Calculated properties

Calculations on AuCu₆Pt [Fm-3m, #225] with PET-OMAD-S (machine-learned potential) yield a G_VRH of 57.11 GPa, a Young's modulus (Voigt–Reuss–Hill average) of 154.2 GPa, a highest Γ-point phonon frequency of the simulation cell of 242.4 1/cm, an enthalpy of mixing ΔH_mix from the Pm-3m end members AuCu₃ and PtCu₃ of -9.939 meV per atom, a Voigt-Reuss-Hill Poisson ratio ν_VRH of 0.350 and an isotropic aggregate V_P of 4.399 km/s.

With PET-OMAD-S (machine-learned potential), we obtain for A15 HgTi₃ [Pm-3n, #223] a G_VRH of 73.16 GPa, a Young's modulus (Voigt–Reuss–Hill average) of 183.4 GPa, an elastic stiffness c11 of 238.0 GPa, an elastic stiffness c12 of 66.85 GPa, an elastic stiffness c44 of 65.88 GPa and a Voigt-Reuss-Hill Poisson ratio ν_VRH of 0.253.

Calculations on C₂MoTiV [R3m, #160] with PET-OMat-S (machine-learned potential) yield a G_VRH of 117.2 GPa, a Young's modulus (Voigt–Reuss–Hill average) of 299.6 GPa, an elastic stiffness c11 of 427.4 GPa, an elastic stiffness c12 of 112.5 GPa, an elastic stiffness c13 of 139.3 GPa and an elastic stiffness c33 of 391.1 GPa.

With PET-OMAD-S (machine-learned potential), we obtain for B2 AlIr [Pm-3m, #221] a G_VRH of 113.7 GPa, a Young's modulus (Voigt–Reuss–Hill average) of 292.3 GPa, an elastic stiffness c11 of 349.7 GPa, an elastic stiffness c12 of 165.8 GPa, an elastic stiffness c44 of 131.0 GPa and a Voigt-Reuss-Hill Poisson ratio ν_VRH of 0.285.